DFT results

Crystal, Symmetry, Case, Theory, Result
hexagonal W4C3Si, P6_3/mmc, -, DFT-r2SCAN, lattice parameter a 3.084 angstrom; c 22.50 angstrom
CsK2Sb, Fm-3m, "As substituting for Sb, 1 in 8", DFT-r2SCAN, lattice parameter a 8.602 angstrom; average of the 8 shortest interatomic distances from the doping site 3.630 angstrom; per-atom volume change ΔV/V_0 -1.484 %
tetragonal Ti4CrGa3, I4/mmm, -, DFT-r2SCAN, lattice parameter a 4.338 angstrom; c 12.76 angstrom
monoclinic Na3ScF6, P2_1/c, "Ti-on-Sc substitution (Ti_Sc), 1 out of 4", DFT-r2SCAN, lattice parameter a 5.532 angstrom; cell parameter along the b axis 5.772 angstrom; c 9.659 angstrom; average of the 6 shortest interatomic distances from the doping site 1.978 angstrom; per-atom volume change ΔV/V_0 -0.578 %